Calculations on RbKI2BrCl (space group No. 1) with DFT (PBEsol) yield a D_calc of 3.394 g/cm3, an average distance from each atom to its closest neighbor of 3.017 Å, an a-axis length of 6.525 Å, a b lattice parameter of 6.538 Å, a cell parameter along the c axis of 11.57 Å and an average distance between Rb and its 5 nearest neighbours of 3.325 Å. Calculations on GaIn6YN8 (space group No. 156) with r2SCAN meta-GGA yield a D_calc of 6.470 g/cm3, an average distance from each atom to its closest neighbor of 2.128 Å, an a-axis length of 3.534 Å, a cell parameter along the c axis of 22.78 Å and an avg. NN distance at the Y site (4 neighbors) of 2.214 Å. With r2SCAN meta-GGA, we obtain for Pt3In (space group P63/mmc) a D_calc of 17.88 g/cm3, an average distance from each atom to its closest neighbor of 2.815 Å, an a-axis length of 5.703 Å, a cell parameter along the c axis of 4.618 Å and a closest interatomic contact involving platinum of 2.803 Å. As measured, Pt3In (yixunite, Pm-3m) has a density of 18.33 g/cm³. With r2SCAN meta-GGA, we obtain for HgCd3STe3 (space group No. 160) a D_calc of 6.047 g/cm3, an average distance from each atom to its closest neighbor of 2.728 Å, an a-axis length of 4.523 Å, a cell parameter along the c axis of 44.30 Å and an avg. NN distance at the Hg site (4 neighbors) of 2.816 Å.